DFT results

Task: estimate the GGA-PBEsol result for Al5NP4 (space group R3m) (remark: doubtful).
Answer: low-frequency dielectric constant 13.6

Q: What does r²SCAN give for tetragonal AuCu2AsTe4 (space group I-42m) (using the AgCu2AsTe4 cell parameters) (remark: without LO-TO splitting)?
A: The highest optical phonon frequency at Γ is 188 cm-1.

Q: What does GGA-PBEsol give for orthorhombic NiRh2 (space group Immm) (remark: without LO-TO splitting)?
A: The highest optical phonon frequency at Γ is 234 cm-1.

Q: What does GGA-PBEsol give for MgCdGe2P4 (space group I-4)?
A: The cell volume per atom is 22.0 Å^3/atom.

Q: What does GGA-PBEsol give for tetragonal Rb2ZnH4 (space group I4/mmm)?
A: The c33 is 28.20 GPa, the c44 is 8.83 GPa, the Hill-averaged Poisson ratio is 0.218, the longitudinal wave velocity of the polycrystalline aggregate is 3.248 km s⁻¹, the polycrystalline transverse sound velocity is 1.950 km s⁻¹ and the elastic-constant Debye temperature TD is 256.9 K.

Task: estimate the r²SCAN result for tetragonal Na2CdGeSe4 (space group I-4).
Answer: cell parameter a 6.722 angstrom, lattice parameter c 10.13 angstrom, density ρ 3.967 g cm⁻³, mean nearest-neighbor separation 2.536 angstrom and mean Na–neighbor distance (4 nearest neighbors) 2.916 angstrom

Q: What does r²SCAN give for Fe8Co2GaSn (space group I4/mmm)?
A: The DOS within ~0.4 eV of EF is 0.620 states/eV per atom, the spin polarization P close to the Fermi level is -50.62 %, the maximum zone-centre vibrational frequency of the computational cell is 291.8 cm-1, the maximum local spin moment is 2.941 μ_B and the mixing energy relative to Fe4CoGa and Fe4CoSn in the P4/mmm structure is 7.261 meV atom⁻¹.

Task: estimate the DSH result for orthorhombic BaZn2O3 (space group Immm).
Answer: theoretical band gap 4.07 eV